formula & symmetry & system & functional & lattice thermal conductivity κ_L [W/(m K)] & lattice thermal conductivity without isotope scattering [W/(m K)] & polycrystalline lattice thermal conductivity (100 nm grain size) [W/(m K)] & lattice contribution to the thermal diffusivity [mm²/s] & constant-volume volumetric heat capacity ρc_v [MJ/(m³ K)] & anharmonic linewidth/frequency (heat-capacity-weighted, %) & experiment \\
\hline
AgZn2WO6 & P1 & at 300 K & r2SCAN meta-GGA & 2.9 & 2.9 & 2.3 & 1.1 & 2.67 & 3.8 & - \\
epsilon-indium(II) selenide & P-6m2 & at 300 K & r2SCAN+rVV10 & 8.1 & 8.3 & 4.3 & 6.0 & 1.35 & 0.89 & InSe (γ, R3m): thermal conductivity 1.74 W/(m K) (along c) \\